| formula | symmetry | functional | net moment [μB/atom] |
|---|---|---|---|
| hexagonal Hf2Fe3Sn | #194 | DFT (r2SCAN) | 0.00 |
| CaIrSiO6 | P-31c | DFT (r2SCAN) | 0.00 |
| rhombohedral Ca3Ni7Ag2 | #166 | DFT (r2SCAN) | 0.16 |
| BaRhIrCu | R3m | DFT (r2SCAN) | 0.24 |
| cubic TaP2O7 | #205 | DFT (r2SCAN) | 0.10 |
| monoclinic Li4CuOsO6 | #5 | r²SCAN+U | 0.00 |
| orthorhombic Ce5P4S | #71 | DFT (r2SCAN) | 0.50 |
| orthorhombic Rb2Co2PtS4 | #69 | DFT (r2SCAN) | 0.00 |